First-principles data

## α-cristobalite SiO2(101) with 4.9 single silanols per nm², loss peak (mostly the O-H stretch of weakly hydrogen-bonded OH bonded to Si) in the infrared difference spectrum (after less before, reacting groups only, field normal to the surface, 20 cm-1 line width) of the step O-MoCl4* + BEt3 → O-MoEtCl3* + BEt2Cl (earlier: MoCl5 binds at O-H and loses Cl as HCl), 1.6 nm² cell
r2SCAN+rVV10 results
remark: not checked against measurements; the product may have lower forms
infrared (IR) absorption intensity lost per simulation cell, as for one line of the same height: 150 km/mol